First-principles data

Calculations on Li2O (lithium oxide) (P42/mnm) (started as P42/mnm) with r²SCAN yield an energy relative to the Fm-3m structure of 77.61 meV/atom.

Calculations on Ba2AuSb (Amm2) with SCAN (remark: doubtful: it includes the strain energy of another functional's geometry) yield an energy relative to the Fm-3m structure of 53.14 meV/atom.

Calculations on Sr2AuSb (Amm2) with AM05 yield an energy relative to the Fm-3m structure of 37.69 meV/atom.

With SCAN, we obtain for Ba2AuAs (R-3m) (remark: doubtful: it includes the strain energy of another functional's geometry) an energy relative to the Fm-3m structure of 40.12 meV/atom.